DFT results

clean Cu₂O(111) slab, surface Cu atom (bonded to O, and to C of the adsorbate; 0.7 Å below the adsorbate-free surface's top heavy atom) beside reacted SiMe3Cl (split into C3H9Si (on Cu and O) and Cl (on Cu)), at a coverage of 0.81/nm²; HSE06 ΔSCF on r2SCAN+rVV10 geometries (remark: its lab check passed, but had no case like this; another termination may be more stable; the surface is metastable, as it has a lower form; includes a rearrangement of the slab; other products may be lower; less sure for a transition metal in a compound); ΔEB(Cu 2p3/2) relative to the substrate line 0.46 eV